First-principles data

1. AlP0.6875Sb0.3125/Al0.9375Ga0.0625P on GaAs(001): HSE06 with spin–orbit coupling electron barrier from the first layer into the second -0.267 eV, hole barrier from the first layer into the second 0.713 eV, computed first layer's gap 1.42 eV, computed second layer's gap 1.87 eV
2. Al₀.₆₈₇₅Ga₀.₃₁₂₅P₀.₆₂₅Sb₀.₃₇₅/AlP₀.₈₇₅As₀.₁₂₅ heterojunction (substrate: GaAs(110)): HSE06 with spin–orbit coupling electron barrier from the first layer into the second -0.199 eV, hole barrier from the first layer into the second 0.869 eV, computed first layer's gap 1.33 eV, computed second layer's gap 2.00 eV
3. Hg₀.₁₂₅Cd₀.₅₆₂₅Mg₀.₃₁₂₅Se₀.₂₅Te₀.₇₅/Mg₀.₉₃₇₅Hg₀.₀₆₂₅Te heterojunction (substrate: CdTe(001)): HSE06 with spin–orbit coupling electron barrier from the first layer into the second 1.06 eV, hole barrier from the first layer into the second 0.376 eV, computed first layer's gap 1.25 eV, computed second layer's gap 2.68 eV
4. Al₀.₇₅Ga₀.₂₅As₀.₅P₀.₅/In₀.₇₅Al₀.₂₅As₀.₀₆₂₅P₀.₉₃₇₅ heterojunction (substrate: GaAs(001)): HSE06 with spin–orbit coupling electron barrier from the first layer into the second 0.127 eV, hole barrier from the first layer into the second -0.101 eV, computed first layer's gap 1.90 eV, computed second layer's gap 1.92 eV
5. AlSb₀.₇₅As₀.₂₅/AlSb heterojunction (substrate: Al₀.₃₇₅Ga₀.₆₂₅Sb(001)): HSE06 with spin–orbit coupling electron barrier from the first layer into the second 0.216 eV, hole barrier from the first layer into the second -0.0788 eV, computed first layer's gap 1.35 eV, computed second layer's gap 1.49 eV
6. In0.3125Ga0.6875As0.1875P0.8125/GaAs0.9375P0.0625 on GaAs(001): HSE06 with spin–orbit coupling electron barrier from the first layer into the second -0.138 eV, hole barrier from the first layer into the second -0.298 eV, computed first layer's gap 1.79 eV, computed second layer's gap 1.35 eV
7. Cd₀.₅₆₂₅Hg₀.₄₃₇₅S/Cd₀.₈₁₂₅Hg₀.₁₈₇₅S heterojunction (substrate: InP(001)): HSE06 with spin–orbit coupling electron barrier from the first layer into the second 0.293 eV, hole barrier from the first layer into the second 0.166 eV, computed first layer's gap 1.27 eV, computed second layer's gap 1.73 eV
8. Ga₀.₈₁₂₅In₀.₁₈₇₅As/Al₀.₅₆₂₅Ga₀.₄₃₇₅As₀.₃₇₅P₀.₆₂₅ heterojunction (substrate: GaAs(001)): HSE06 with spin–orbit coupling electron barrier from the first layer into the second 0.235 eV, hole barrier from the first layer into the second 0.579 eV, computed first layer's gap 1.03 eV, computed second layer's gap 1.85 eV